CoTeS, P substituting for S in a sheet, 1 in 12 by LDA (remark: doubtful: it includes the strain energy of another functional's geometry) → substitution energy 0.82 eV
La5Ag4Al [P4/mmm], Si substituting for Al, 1 in 4 by PET-OMAD-S (machine-learned potential) (remark: doubtful: it relaxed to a cell whose proportions differ from the given one's by over 8%) → substitution energy -0.75 eV
Ba2 Se3 [I4_1md], Cl_{Se} (5-fold site), 1/18 substitution by PBEsol (remark: doubtful: it relaxed to a cell whose proportions differ from the given one's by over 8%) → substitution energy -1.47 eV
tetragonal PbTiO3 [P4mm], Lu_{Ti}, 1/8 substitution by LDA (remark: doubtful: it includes the strain energy of another functional's geometry) → substitution energy 1.39 eV
Zn4S3Te [R3m], Cl substituting for Te (site 2 of 2), 1 in 6 by PBEsol → substitution energy 0.06 eV
AuSnSb2 [I-42d], Si substituting for Sn, 1 in 8 by PBEsol → substitution energy 0.38 eV
Mg2Si2P3As [C2], Te substituting for As, 1 in 8 by PBEsol → substitution energy 0.90 eV
WMo3S4Te4 [P-6m2], Br substituting for S (next to 3 Mo), 1 in 16 by rVV10 → substitution energy 1.01 eV
Ga4 Nb5 [P6_3/mcm], Li_{Ga} (9-fold site), 1/16 substitution by HSE06 → substitution energy 2.51 eV
Mg2HgZnTe4 [Pm], Bi substituting for Te (next to 1 Hg, 1 Mg and 2 Zn), 1 in 16 by HSE06 → substitution energy 2.12 eV
Ca3 Ge4 Mg4 [C2/m], Zn_{Ge} (6-fold site), 1/12 substitution by optPBE-vdW (remark: doubtful: it includes the strain energy of another functional's geometry) → substitution energy 1.10 eV
Cd6 S4 Se1 Te1 [R3], Al_{Cd} (next to 3 S and 1 Se), 1/12 substitution by r2SCAN+D3(BJ) → substitution energy 0.53 eV
Ge1 Ta1 W1 [P31m], Zr_{Ta}, 1/9 substitution by MACE-MPA-0 (machine-learned potential) → substitution energy -0.88 eV
S2 Ti1 [I4_1/amd], I_{S}, 1/16 substitution by HSE06 → substitution energy 0.38 eV
P1 Ta1 [I4_1md], Mn_{Ta}, 1/18 substitution by PET-OMat-S (machine-learned potential) → substitution energy 1.58 eV
Pd2 Ti1 Zn1 [I4/mmm], Nb_{Ti}, 1/8 substitution by r²SCAN → substitution energy 1.27 eV
C2 W1 Zr1 [P3], Hf_{Zr} (6-fold site), 1/9 substitution by PBEsol → substitution energy -0.13 eV
ordered Hg0.25Zn0.75Te [Pmn2_1], Bi_{Hg}, 1/4 substitution by LDA (remark: doubtful: it includes the strain energy of another functional's geometry) → substitution energy 1.61 eV
sinoite (Si2N2O), Cd_{Si}, 1/16 substitution by HSE06 → substitution energy 9.61 eV
tetragonal InTe [I4/mcm], Hf substituting for In (10-fold site), 1 in 16 by r²SCAN (remark: doubtful: the cell's symmetry or starting geometry may have kept it from a lower structure) → substitution energy 1.50 eV
C1 Y5 [R-3m], N_{C}, 1/4 substitution by PBEsol → substitution energy -2.80 eV
Mn [I-43m], Co_{Mn} (site 1 of 4), 1/29 substitution by PBEsol (remark: doubtful) → substitution energy 0.36 eV
AgTl3Te2 [P21/c], Hg substituting for Tl (12-fold site), 1 in 12 by r2SCAN+rVV10 → substitution energy 0.96 eV
Cd1 In2 S2 Se2 [C2], Pb_{In} (site 1 of 2), 1/10 substitution by r²SCAN → substitution energy 1.59 eV